{"compound": "tin monoxide", "space_group": "P213, no. 198", "expt.": "SnO (P4/nmm): band gap 0.7 eV (indirect, approximate)", "method": "DFT-HSE06", "computed bandgap [eV]": 2.9}
{"compound": "alpha-beryllium sulfate", "method": "DFT-HSE06", "computed bandgap [eV]": 9.2}
{"compound": "NaLaIrH6", "space_group": "F-43m, no. 216", "method": "DFT-r2SCAN", "magnetic moment per atom [μB per atom]": 0.0}
{"compound": "Mg3Al6Pb2C5", "space_group": "P-3m1", "method": "r2SCAN+rVV10", "formation energy from the elements [eV/atom]": -0.2}
{"compound": "Zn3Se2Br2", "space_group": "Pmc21", "method": "a calculation of effective masses (r2SCAN on HSE06+D3's structure, without spin-orbit coupling)", "average effective mass of holes [mₑ]": 0.69, "conduction-band density of states effective mass [mₑ]": 0.21, "m*_e along the lightest axis [mₑ]": 0.19, "maximum directional electron effective mass [mₑ]": 0.28, "vertical energy gap from the conduction band edge to the next band up [eV]": 0.92, "hole density-of-states effective mass [mₑ]": 1.36}
{"compound": "CaPb2Br6", "space_group": "P-62m, no. 189", "method": "DFT-r2SCAN", "formation energy from the elements [eV/atom]": -1.4}
{"compound": "Ag2PbBr4", "space_group": "I4/mmm, no. 139", "system": "compare: mixture", "method": "RPBE", "GGA-RPBE atomic volume [Å3/atom]": 32.92, "ΔE_f (RPBE) [eV/atom]": -0.564}
{"compound": "zirconium thallium carbide", "space_group": "P63/mmc, no. 194", "method": "DFT-r2SCAN", "formation energy from the elements [eV/atom]": -0.7}
{"compound": "RbWO3F", "space_group": "Cm, no. 8", "method": "DFT-r2SCAN", "formation energy from the elements [eV/atom]": -2.6}
{"compound": "BaBe2(PO4)2", "space_group": "C2/c, no. 15", "method": "DFT-r2SCAN", "ε_s": 7}
{"compound": "CdZnGe2O6", "space_group": "R3, no. 146", "method": "an optimally tuned hybrid (PBE-based)", "tuned short-range exact-exchange mixing parameter [%]": 24.8, "quadratic spread of the Wannier function used to tune the functional [Å²]": 0.92}
{"compound": "NaCa2Cu3Sb3", "space_group": "P-6m2, no. 187", "method": "DFT-PBEsol", "resistivity of a square wire of width 8 nm at 300 K [μΩ·cm]": 28.2}